formula  symmetry  system  theory  remark  result
Ba2PtCu  R3m  Rb substitutional on Ba (site 1 of 2), 1 in 14  PBEsol  -  average DOS within approximately ±0.4 eV of the Fermi level 0.707 states/eV per atom
CsPd2F5  C2/c  neutral H interstitial, 32-atom cell  r2SCAN+D3(BJ)-ATM  -  average DOS within approximately ±0.4 eV of the Fermi level 0.249 states/eV per atom
Fe6CoGe  R-3m  Al substitutional on Fe (next to 3 Co, 10 Fe and 1 Ge), 1 in 24  r2SCAN  -  average DOS within approximately ±0.4 eV of the Fermi level 0.475 states/eV per atom; spin polarization near the Fermi level -27.91 %; total spin magnetic moment of the cell 67.46 μ_B; highest spin moment of any atom 2.950 μ_B
Nb3Ir  Pm-3n  Na substituting for Nb, 1 in 24  v2-sregTM  -  average DOS within approximately ±0.4 eV of the Fermi level 0.714 states/eV per atom
Hf4Ir3Cu  Pmm2  Ni substitutional on Cu, 1 in 4  r2SCAN  -  average DOS within approximately ±0.4 eV of the Fermi level 0.566 states/eV per atom
MoSi7C8  I-4m2  -  HSEsol  -  average DOS within approximately ±0.4 eV of the Fermi level 0.021 states/eV per atom; spin polarization near the Fermi level 64.95 %; highest spin moment of any atom 1.152 μ_B
Al  Fm-3m  substitutional Ta, 1.85% Ta  r2SCAN+SOC  doubtful: the k-mesh, or the interpolation on it, may be too coarse  average DOS within approximately ±0.4 eV of the Fermi level 0.347 states/eV per atom
LaScTiIr2  I-4m2  Lu substitutional on Sc, 1 in 5  mTASK  -  average DOS within approximately ±0.4 eV of the Fermi level 0.790 states/eV per atom
Y2MnGa3  P63/mmc  -  HSE06  -  average DOS within approximately ±0.4 eV of the Fermi level 0.444 states/eV per atom; spin polarization near the Fermi level 16.06 %; G_VRH 51.14 GPa; aggregate Young's modulus Y (VRH) 124.4 GPa; C11 138.2 GPa; C12 38.78 GPa
Sc6Cu5Zn  Cmmm  -  SG4  -  average DOS within approximately ±0.4 eV of the Fermi level 0.839 states/eV per atom
B2 TiRu  Pm-3m  Cu substitutional on Ti, 25% Cu  r2SCAN  -  average DOS within approximately ±0.4 eV of the Fermi level 0.662 states/eV per atom
LiSr4Fe3O12  Im-3m  neutral vacant O site (next to 1 Fe), 40-atom cell  r2SCAN  -  average DOS within approximately ±0.4 eV of the Fermi level 0.176 states/eV per atom; spin polarization near the Fermi level 3.05 %; highest spin moment of any atom 2.801 μ_B
TiNb3S8  P-3m1  -  r2SCAN+rVV10  -  average DOS within approximately ±0.4 eV of the Fermi level 0.494 states/eV per atom
BaEuFe2O5  P4/mmm  -  PBEsol  not the ground state  average DOS within approximately ±0.4 eV of the Fermi level 1.069 states/eV per atom; spin polarization near the Fermi level 41.33 %; highest spin moment of any atom 6.298 μ_B
B1 ScS  -  O substitutional on S, 1 in 16  SOGGA  -  average DOS within approximately ±0.4 eV of the Fermi level 0.517 states/eV per atom
Sc3SiSe2  Immm  S substituting for Se, 25% S  r2SCAN  -  average DOS within approximately ±0.4 eV of the Fermi level 0.333 states/eV per atom
Ti5IrGa2  I4/mmm  neutral antisite Ga on the Ti sublattice (next to 2 Ga, 4 Ir and 8 Ti), 32-atom cell  r2SCAN  -  average DOS within approximately ±0.4 eV of the Fermi level 0.787 states/eV per atom
Ta5Ti6NbAl12  I4/mmm  -  BEEF-vdW  -  average DOS within approximately ±0.4 eV of the Fermi level 0.684 states/eV per atom
Fe7CoB4  Amm2  Mn substitutional on Fe (site 2 of 5), 1 in 21  PBEsol  -  average DOS within approximately ±0.4 eV of the Fermi level 0.883 states/eV per atom; spin polarization near the Fermi level -5.38 %; total spin magnetic moment of the cell 35.1 μ_B; highest spin moment of any atom 1.878 μ_B
Ti3Mo2Al2C3  R3m  neutral vacant Mo site (site 1 of 2), 40-atom cell  PBEsol  -  average DOS within approximately ±0.4 eV of the Fermi level 0.431 states/eV per atom
Ti3NTe  Cmcm  W substituting for Ti (site 2 of 2), 1 in 18  PBEsol  -  average DOS within approximately ±0.4 eV of the Fermi level 0.670 states/eV per atom
NiAuIn4  P4/mmm  neutral vacant In site, 24-atom cell  r2SCAN  -  average DOS within approximately ±0.4 eV of the Fermi level 0.394 states/eV per atom
Ge2Si5C  P3m1  Ga substitutional on Si (site 3 of 5), 20% Ga  HSEsol  -  average DOS within approximately ±0.4 eV of the Fermi level 0.119 states/eV per atom
LaIrZn  Imma  -  BEEF-vdW  -  average DOS within approximately ±0.4 eV of the Fermi level 0.707 states/eV per atom
SrRhF6  R-3m  -  rev-vdW-DF2  -  average DOS within approximately ±0.4 eV of the Fermi level 0.640 states/eV per atom; spin polarization near the Fermi level -53.28 %; highest spin moment of any atom 0.644 μ_B
SrMg2Pt  R3m  Fe substituting for Pt, 1 in 8  r2SCAN  doubtful  average DOS within approximately ±0.4 eV of the Fermi level 0.557 states/eV per atom; total spin magnetic moment of the cell 2.807 μ_B
AmOBr  -  two-dimensional structure  PBEsol  doubtful  average DOS within approximately ±0.4 eV of the Fermi level 1.437 states/eV per atom; spin polarization near the Fermi level 100 %
Ti4GaSn  P-6m2  -  r2SCAN  -  average DOS within approximately ±0.4 eV of the Fermi level 0.881 states/eV per atom
VMoMn4  F-43m  Ti substitutional on Mn, 1 in 16  PBEsol  -  average DOS within approximately ±0.4 eV of the Fermi level 1.441 states/eV per atom
NbRu3Co2Al4  P4mm  -  r2SCAN  -  average DOS within approximately ±0.4 eV of the Fermi level 0.554 states/eV per atom
MgSc2Pd3  P4/mmm  -  LDA  -  average DOS within approximately ±0.4 eV of the Fermi level 0.533 states/eV per atom
RuWO5  Pmma  -  PBEsol  -  average DOS within approximately ±0.4 eV of the Fermi level 0.200 states/eV per atom